DFT results

formula; symmetry; case; method; remark; result
Sb4Si3O12; I-43d; -; PBEsol; -; harmonic average of the effective mass of holes over crystal directions 1.805 m_e
trigonal Cu2ScGaO4 (copper scandium gallium oxide); P-3m1, No. 164; -; PBEsol; doubtful; "harmonic average of the effective mass of holes over crystal directions 1.251 m_e; elastic stiffness constant C33 440.6 GPa"
BiAlO3; R3m; at 2.5 GPa; PBEsol; -; harmonic average of the effective mass of holes over crystal directions 1.394 m_e
orthorhombic ordered CsSn0.5Ge0.5Br1.5Cl1.5; Pmmm, No. 47; (001) biaxial strain, ε∥ = +3%, ε⊥ = 0; PBEsol; doubtful: the gap is so narrow that the bands may be inverted; harmonic average of the effective mass of holes over crystal directions 0.062 m_e
Cd4SeTe3; Cm; -2.4% biaxial strain in the (100) plane; r²SCAN; -; "harmonic average of the effective mass of holes over crystal directions 0.239 m_e; energy relative to the unstrained structure 9.810 meV atom⁻¹; mean biaxial stress (tension positive) -1.862 GPa"
cubic PTO; -; -; r²SCAN; -; harmonic average of the effective mass of holes over crystal directions 0.452 m_e
InGaAl2O6; R32; R32 order with 100% unlike pairs; PBEsol; doubtful; harmonic average of the effective mass of holes over crystal directions 2.598 m_e
orthorhombic ordered W0.25Mo0.75Te2; Pmm2, No. 25; -; PBE; doubtful; harmonic average of the effective mass of holes over crystal directions 1.257 m_e
monoclinic SnSi5C6; Cm, No. 8; -; PBEsol; -; harmonic average of the effective mass of holes over crystal directions 0.524 m_e
orthorhombic ordered ZnTe0.5S0.25Se0.25; Amm2, No. 38; P = 4 GPa; PBE+D4+SOC; -; harmonic average of the effective mass of holes over crystal directions 0.203 m_e
rhombohedral ordered Cd0.5Hg0.5ZrS3; R32, No. 155; (0001) biaxial strain, ε∥ = +1.6%, ε⊥ = 0; LDA; doubtful; harmonic average of the effective mass of holes over crystal directions 0.411 m_e
trigonal MgIn2HfO6 (magnesium indium hafnium oxide); P-3m1, No. 164; uniaxially strained by +0.75% along [11-20]; r²SCAN; doubtful; harmonic average of the effective mass of holes over crystal directions 1.695 m_e
monoclinic ordered InSe0.25S0.75; Pm, No. 6; +2.4% [001]/[010] shear strain; MS2; -; harmonic average of the effective mass of holes over crystal directions 0.334 m_e
Ba2SrTi3O9; Cm; +1% biaxial strain in the (001) plane; PBE; doubtful; harmonic average of the effective mass of holes over crystal directions 1.614 m_e
Zr2PtNiGe2; P-4m2; on the lattice of Ti2PtNiGe2; r²SCAN+rVV10; -; harmonic average of the effective mass of holes over crystal directions 0.473 m_e
trigonal Ga3AlIn2N6 (gallium aluminum indium nitride); P31m, No. 157; uniaxially strained by +1.5% along [1-100]; mBJ; -; harmonic average of the effective mass of holes over crystal directions 0.590 m_e
ordered Ge0.5Sn0.5SSe; -; two-dimensional structure, +2.4% uniaxial strain along the shortest lattice vector; r²SCAN; -; "harmonic average of the effective mass of holes over crystal directions 0.503 m_e; energy relative to the unstrained structure 4.392 meV atom⁻¹; uniaxial membrane stress (negative in compression) 1.535 N/m"
monoclinic ordered PbSe0.75Te0.25; C2/m, No. 12; -; PBE; doubtful: the gap is so narrow that the bands may be inverted; harmonic average of the effective mass of holes over crystal directions 0.083 m_e
SnSiO4; C2; at 4 GPa; optB86b-vdW; doubtful; harmonic average of the effective mass of holes over crystal directions 6.018 m_e
trigonal ordered In0.5Ga0.5Se; P3m1, No. 156; +1.5% equibiaxial strain in (0001); GLLB-SC; -; harmonic average of the effective mass of holes over crystal directions 0.241 m_e
tetragonal silver aluminum telluride; I-42d, No. 122; +2.25% equibiaxial strain in (001); LDA; -; harmonic average of the effective mass of holes over crystal directions 0.204 m_e
tetragonal ordered BaZr0.5Ti0.5O3; P4/mmm, No. 123; uniaxially strained by -2% along [001]; GLLB-SC; doubtful; harmonic average of the effective mass of holes over crystal directions 1.630 m_e
AlSc3O6; R3; +3% uniaxial strain along [0001], other dimensions held; AM05; doubtful; harmonic average of the effective mass of holes over crystal directions 2.259 m_e
orthorhombic ordered Sr0.5Ca0.5SnO3; Imm2, No. 44; -; PBEsol; doubtful; harmonic average of the effective mass of holes over crystal directions 1.853 m_e